DFT-r2SCAN predicts that La2CuAg3Sn4 (space group P-4m2) has a calculated energy gap including spin-orbit interaction of 0.00 eV.
DFT-r2SCAN predicts that Ca₂NiRh₃Ge₄ (space group P4̄m2) has an electric field gradient Vzz at Ca of 1.18 ×10²¹ V/m², a quadrupole asymmetry parameter for calcium of 0.15, an unsigned quadrupole coupling constant (QCC) of Ca of 1.16 MHz, a highest ν_NQR(Ca) of 0.248 MHz, an electric field gradient Vzz at Ni of -1.04 ×10²¹ V/m² and a quadrupole asymmetry parameter for nickel of 0.00.